- amorphous indium gallium zinc oxide with an atomic ratio of In:Ga:Zn = 10:1:1, O atom (neighbours In at 2.07 Å (which has 6 O), In at 2.08 Å (6 O), In at 2.09 Å (6 O)), defect-free, quenched sample 6, 1 eV broadening, energy scale calibrated to ZnO's measured peak: r²SCAN with a full core hole (remark: not checked against measurements; a learned potential made the glass) O K-edge XAS peak cross-section (1st of 2 peaks) 1.12 Mb, peak absorption cross section at the oxygen K edge (2nd peak out of 2) 0.89 Mb
- bixbyite diindium trioxide, Sn$_\text{In}$–C$_\text{O}$ pair, charge 0, spin 1/2, on the In site with 6 O at a mean 2.18 Å, about C1 symmetry, nucleus: Sn with 5 O at 2.09 to 2.16 Å and 1 C at 2.12 Å, part of the defect, 2.12 Å from the atom with the most spin: PBEsol on HSE06 geometries site spin magnetisation (Voronoi-cell integration) 0.000 electrons
- ruthenium monosilicide (space group Pm$\bar{3}$m), unsupported (100) film with a thickness of 3.06 nm, made, 21 atomic layers, both faces Si-terminated, 300 K, current along [010]: r²SCAN (remark: not checked against measurements) ballistic electrical conductance per unit width with a rigid -0.2 eV shift of the Fermi level 20.6 G₀/nm, ballistic electrical conductance per unit width with a rigid -0.1 eV shift of the Fermi level 20.2 G₀/nm, ballistic electrical conductance per unit width with a rigid +0.1 eV shift of the Fermi level 17.9 G₀/nm, ballistic electrical conductance per unit width with a rigid +0.2 eV shift of the Fermi level 17.2 G₀/nm
- amorphous-phase LaAlO$_{3}$, reaction La-O + CH3OH → La-OCH3 + H-O of one molecule with one La-O bond, at one 2.79 Å bond picked for a low transition state, with the attacked La bonded to 6 O, and the leaving O to 4 La at angles of 87°, 127° and 130° to the bond: r²SCAN+rVV10 (remark: this method missed its lab check on reaction energies; a learned potential made the glass; other bonds change too; the search is unsure in glasses with a metal; the molecule falls apart with no barrier; the attacked bond doesn't fully break) Gibbs free energy of reaction at 25 °C with each gas at 1 bar -0.39 eV, Gibbs free energy of reaction at 400 °C with each gas at 1 bar 0.37 eV, Gibbs free energy of reaction at 900 °C with each gas at 1 bar 1.34 eV
- amorphous GaZnO_x (Ga/Zn = 2/1), O atom (bonded to 2 Ga and 2 Zn at 1.91 to 2.08 Å), defect-free, quenched sample 5: LAK on r²SCAN geometries (remark: such values missed their lab check; a learned potential made the glass; the sign means little, as η is near 1) ¹⁷O quadrupole coupling C_Q (eQV_zz/h) 1.79 MHz
- elemental ruthenium (space group P6$_{3}$/mmc), cleavage along a (0001) plane doped with Al at Ru sites, 5.26 Al per nm² or 1 per 3 primitive cells of the plane, neutral cell, cut between atomic planes 2.13 Å apart: r²SCAN normal traction T$_{n}$ at rigid opening δ = 0.25 Å 29.1 GPa, normal traction T$_{n}$ at rigid opening δ = 0.45 Å 35.3 GPa, normal traction T$_{n}$ at rigid opening δ = 0.5 Å 35.5 GPa, normal traction T$_{n}$ at rigid opening δ = 0.65 Å 34.2 GPa, normal traction T$_{n}$ at rigid opening δ = 0.9 Å 28.8 GPa, normal traction T$_{n}$ at rigid opening δ = 1.4 Å 17.0 GPa
- amorphous In-Zn oxide (In:Zn = 5:1), O atom (bonded to 1 In and 3 Zn; to 2 In and 2 Zn without the defect; 2.79 Å from the defect) at an O vacancy holding two H (charge 0; as two H on metals; the missing O was bonded to 3 In; nearest metals In at 2.0 Å, In at 2.1 Å, In at 2.2 Å, In at 3.3 Å and Zn at 3.3 Å): HSE06 on r²SCAN geometries (remark: such values missed their lab check; a learned potential made the glass) ¹⁷O quadrupole coupling C_Q (eQV_zz/h) -2.18 MHz
- nickel disilicide (space group Fm$\bar{3}$m), migration of the F interstitial, at the highest saddle for diffusion in three dimensions, F next to 2 Si and 1 Ni: r²SCAN energy ħω of the lower of the two F modes transverse to the diffusion path (frozen lattice) 40 meV, higher vibrational energy ħω of F perpendicular to the migration path (host atoms fixed) 48 meV
- zinc blende Zn0.67Mg0.33O with Al on 12.5% of the cation sites and compensating vacancies on 6.25% of the cation sites, stress-free, one quasi-random Zn23Mg16Al6O48 cell: DFT-LDA (remark: not checked against measurements) unit-cell dimension a 4.472 Å
- amorphous indium gallium zinc oxide with an atomic ratio of In:Ga:Zn = 4:1:1, O atom (bonded to 4 In; 3.00 Å from the defect) at interstitial H (charge -1; as H on metal; nearest metals In at 1.8 Å, In at 3.1 Å, In at 3.4 Å, In at 3.5 Å and In at 3.5 Å): LAK on r²SCAN geometries (remark: such values missed their lab check; a learned potential made the glass; usually not the lowest form at this charge) ¹⁷O quadrupole coupling C_Q (eQV_zz/h) 1.42 MHz
- amorphous Si$_{3}$N$_{4}$ with 4.3 × 10¹⁴ F/cm² and 4.3 × 10¹⁴ NH/cm², etch step (*N)3SiF + CF4(g) → (*N)2SiF2 + *N(CF3) (CF4 breaking the Si-N back bond), at the Si that starts bonded to F at 1.58, N at 1.73, N at 1.77 and N at 1.80 Å, whose 1.73 Å bond breaks, 1.16 nm² cell: r²SCAN+rVV10 (remark: a structure isn't fully relaxed; one patch of a glass that a learned potential made; one site of one small amorphous model; the surface is metastable, as it has a lower form) calculated electronic band gap of the thin slab in the transition structure, with surface states included 0.19 eV
- ordered Ga$_{0.75}$Al$_{0.25}$P (space group P$\bar{4}$3m), Ag$_\text{Ga}$ center, an ordered alloy: HSE lowest stable charge state q -2 e
- diffusion of the pair of substitutional Si and a vacancy on Cu sites along the (101)[010] symmetric tilt grain boundary in θ-CuAl2: r²SCAN (remark: not checked against measurements; a lower structure of the clean boundary exists) segregation energy referenced to the identical defect in bulk CuAl$_{2}$ (negative values favor segregation) -0.03 eV
- titanium trialuminide (space group I4/mmm), free-standing [001] nanowire (d = 1.06 nm), D022 structure, 48 atoms per repeat, as Al36Ti12: RPBE on rescaled r²SCAN geometries (remark: this method missed its lab check on elements' work functions; partly reconstructed from the ideal cut) workfunction ϕ 3.96 eV
- (10$\bar{1}$0) facet of LaCl$_{3}$, reaction LaH* + Cl* + H2(g) → LaH2* + HCl(g) at a top La atom (originally bonded to 8 Cl), 1.96 nm² cell: RPBE//r²SCAN+rVV10 (remark: not checked against measurements) ligand uptake energy (negative = exothermic) 1.67 eV
- the aqueous cleavage of the Si-O bond of Si(OH)2F-OSi(OH)3 (a cluster model of SiO2) by acid hydrolysis with H3O⁺, 4 further explicit waters, etchant at 1 mol/L, associative path: PBE0-D3(BJ)/SMD//B3LYP-D4 (remark: this method missed its lab check; in ωB97M-V/SMD it lies below a neighboring minimum, so is no barrier from that side; probably too high, as the hydronium must stay beside the bond) free energy of the hydrogen-transfer transition state TS2 with respect to the isolated reactants at 25 °C 47.9 kJ/mol
- amorphous indium gallium zinc oxide with an atomic ratio of In:Ga:Zn = 1:1:2, O atom (bonded to 1 In, 1 Ga and 2 Zn at 1.87 to 2.16 Å), defect-free, quenched sample 8: r²SCAN with semicore states (remark: such values missed their lab check; a learned potential made the glass; the sign means little, as η is near 1) ¹⁷O quadrupole coupling C_Q (eQV_zz/h) 3.11 MHz
- aluminium nitride, Tc$_\text{Al}$ center, charge -2, spin 2, about Cs symmetry, nucleus: Al with 4 N at 1.81 to 1.92 Å, 3.27 Å from the atom with the most spin, mean of 2 alike: HSE aluminum-27 nuclear quadrupole coupling eQV_zz/h -6.95 MHz, EFG asymmetry (V$_{xx}$ − V$_{yy}$)/V$_{zz}$ 0.28, site spin magnetisation (Voronoi-cell integration) 0.021 electrons, integrated s spin density inside the atomic PAW sphere 0.001 electrons, PAW-sphere p spin population of the atom 0.002 electrons, d-orbital spin population in the atom's PAW sphere 0.004 electrons
- gas-phase ion-pair formation e⁻ + Sb(SiMe3)Cl2 → Sb(SiMe3)Cl⁺ (rearranged) + Cl⁻ + e⁻: PBE0-D3(BJ)//ωB97X-D3(BJ) (remark: not checked against measurements) thermodynamic energy threshold E$_{thr}$ at 0 K 7.16 eV
- amorphous InGaO_x (In/Ga = 1/2), Ga atom (bonded to 4 O at 1.84 to 1.88 Å) (the lower in coupling of 2 such), defect-free, quenched sample 8: r²SCAN with semicore states (remark: such values missed their lab check; a learned potential made the glass) nuclear quadrupole coupling constant C_Q of ⁷¹Ga -9.3 MHz
- amorphous InZnO_x (In/Zn = 1/5), O atom (neighbours Zn at 1.93 Å (which has 4 O), Zn at 1.97 Å (4 O), In at 2.08 Å (5 O)), defect-free, quenched sample 1, 1 eV broadening, energy scale calibrated to ZnO's measured peak: r²SCAN with a full core hole (remark: not checked against measurements; a learned potential made the glass) O K-edge XAS peak cross-section (1st of 2 peaks) 1.09 Mb, peak absorption cross section at the oxygen K edge (2nd peak out of 2) 0.47 Mb
- α-cristobalite SiO$_{2}$(101) terminated by 4.9 non-geminal single silanol groups per nm², reaction O-SbCl2* + H2O + H2O → O-SbCl(OH)* + HCl + H2O (co-reactant's ligand exchange; following O-H* + SbCl3 → O-SbCl2* + HCl; the grafted Sb is bonded to one O of the surface), 1.63 nm² cell: HSE06-D3(BJ)//r²SCAN+rVV10 (remark: not checked against measurements) binding energy of both co-adsorbed molecules before reaction, negative if bound -1.25 eV, ΔE$_{rxn}$ from the separated reactants to the separated products 0.63 eV, reaction energy at the most stable site found, from separated reactants to separated products 0.41 eV, energy change from separated reactants to products still adsorbed on the surface -0.64 eV, total desorption energy for the two gaseous byproducts 1.27 eV
- ordered Hf$_{0.5}$Zr$_{0.5}$O$_{2}$ (space group Pc), V$_\text{O}$–W$_\text{Hf}$ pair, polar orthorhombic phase, Hf and Zr in alternate (001) planes, charge +2, on the O site with 2 Hf at 2.13 to 2.25 Å and 2 Zr at 2.13 to 2.26 Å: r²SCAN (remark: such values missed their lab check, which had only other elements; the ground state's spin is unsure) zirconium 3d initial-state core-level shift (CLS) in binding energy with respect to the pristine crystal, for the one atom with the lower value among 2 inequivalent types 2.7 Å from the center of the defect 0.18 eV, initial-state chemical shift of the zirconium 3d binding energy, referenced to the perfect lattice, for the atom with the higher value of 2 distinct kinds lying 2.7 Å from the centre of the defect 0.32 eV
- bare monoclinic HfO$_{2}$(001) substrate, ordered monolayer of the carboxylic acid C12H24O3 (R-COOH → RCOO* + H*, R = 11-hydroxyundecyl, H* on a surface anion), 2.53 molecules per nm², 2 per cell: optB88-vdW on rev-vdW-DF2 geometries (remark: not checked against measurements; the surface may rebuild to a lower form; includes a rearrangement of the surface) ΔE$_{rxn}$ per molecule (vs uncoated surface + gas, negative if favourable) -3.87 eV
- Ni(111) with 4.8 Br per nm² on its terrace, etch step *NiBr + *Br → NiBr2(g) (the Ni is an adatom, and takes Br from the terrace), 0.83 nm² cell: r²SCAN+rVV10 (remark: another form of the site takes a further ligand with no barrier) zero-point correction to the activation barrier -0.01 eV
- Ga$_{2}$O$_{3}$ with an amorphous structure, O atom (bonded to 3 Ga; 3.74 Å from the defect) at interstitial H (charge +1; as a hydroxyl; nearest metals Ga at 2.3 Å, Ga at 2.6 Å, Ga at 2.7 Å, Ga at 2.7 Å and Ga at 2.9 Å): r²SCAN (remark: such values missed their lab check; a learned potential made the glass) ¹⁷O quadrupole coupling C_Q (eQV_zz/h) 6.17 MHz, electric-field-gradient (EFG) asymmetry η 0.31
- (0001) facet of LaF$_{3}$, ligand transfer F* + AlCl(CH3)2 → Cl* + AlF(CH3)2, which hands Cl to a top La atom (originally bonded to 9 F; already with 2 Cl in place of as many F), 1.33 nm² cell: transition-state theory on r²SCAN+rVV10 (remark: this method missed its lab check on barriers; a higher saddle may lie on the way; a lower path may exist; the products lie above the transition state; the saddle may be that of another motion) log10 of the unimolecular rate constant in s⁻¹ at 150 °C, adsorbed state to transition state 5.5, log10 of the unimolecular rate constant in s⁻¹ at 250 °C, adsorbed state to transition state 6.9, log10 of the unimolecular rate constant in s⁻¹ at 350 °C, adsorbed state to transition state 7.8
- dipalladium silicide (space group P$\bar{6}$2m), Fe2P-type structure, in tension along [10-10], other stresses relaxed: r²SCAN (remark: past the first instability in r2SCAN) transverse strain ε_[$\bar{1}$2$\bar{1}$0] under an applied tensile strain of 5% -1.0 %, transverse strain ε_[$\bar{1}$2$\bar{1}$0] under an applied tensile strain of 7.5% -0.7 %, transverse strain ε_[$\bar{1}$2$\bar{1}$0] under an applied tensile strain of 10% -0.3 %, transverse strain ε_[$\bar{1}$2$\bar{1}$0] under an applied tensile strain of 12.5% 0.6 %, transverse strain ε_[$\bar{1}$2$\bar{1}$0] under an applied tensile strain of 15% 1.1 %, transverse strain ε_[$\bar{1}$2$\bar{1}$0] under an applied tensile strain of 17.5% 1.2 %
- amorphous In-Ga-Zn oxide (In:Ga:Zn = 2:1:2), O atom (bonded to 1 In and 3 Zn; 2.79 Å from the defect) at an O vacancy with one H 2.2 Å away (charge -1; as H on metal; the missing O was bonded to 1 In and 3 Zn; the metals nearest to the vacant site are Zn at 1.5 Å, In at 1.9 Å, Zn at 2.4 Å, Zn at 2.5 Å and Zn at 3.7 Å): r²SCAN (remark: such values missed their lab check; a learned potential made the glass; metals trap two of the electrons, and in HSE06 such forms are almost never as stable as charge +1) ¹⁷O quadrupole coupling C_Q (eQV_zz/h) 4.48 MHz, electric-field-gradient (EFG) asymmetry η 0.46
- antiferrodistortive strontium titanium trioxide, Nb$_\text{Ti}$–Al$_\text{Ti}$ pair, charge 0, atom: O with 1 Al at 1.92 Å, 1 Nb at 1.96 Å and 4 Sr at 2.74 to 2.82 Å, 1.9 Å from the defect: PBEsol ΔSCF on r²SCAN geometries (remark: such values missed their lab check) oxygen 1s core-electron binding energy minus its value at the same site in the defect-free lattice 0.31 eV, O 1s core-level binding energy shift relative to the average over O sites in the perfect crystal 0.32 eV
- *RhH(PF$_{3}$)$_{4}$ → *Rh(PF$_{3}$)$_{4}$ + *H on CO*-precovered Rh(111), 5.7 CO* nm⁻², 1.57 nm² cell: harmonic transition-state theory on optB88-vdW//rev-vdW-DF2 (remark: the same calculation in rev-vdW-DF2 missed its lab check on clean surfaces' barriers; any barrier to entering the layer is left out; may be too fast, as any rise to the separated fragments isn't counted) decadic logarithm of the reactive sticking coefficient at 300 °C in the absence of blocking by the layer 0.0
- GaAs (space group F-43m), Ga vacancy at the As core of the perfect 60° dislocation, Burgers vector 1/2⟨110⟩, line along ⟨110⟩, glide plane (111), core structure: glide set, with a 5/7 ring and a single period, one defect per 16.0 Å of line: HSE06 on r²SCAN geometries (remark: not checked against measurements) stable q (core site, E$_{F}$ − E$_{V}$ = E$_{g}$/2) 1 e, equilibrium charge state q in the bulk for E$_{F}$ = E$_{VBM}$ + E$_{g}$/2 -2 e, +3/+1 charge-state transition energy in the bulk crystal, away from the dislocation, referenced to the bulk valence band edge 0.19 eV, +1/-2 charge-state transition energy in the bulk crystal, away from the dislocation, referenced to the bulk valence band edge 0.51 eV, -2/-3 charge-state transition energy in the bulk crystal, away from the dislocation, referenced to the bulk valence band edge 0.71 eV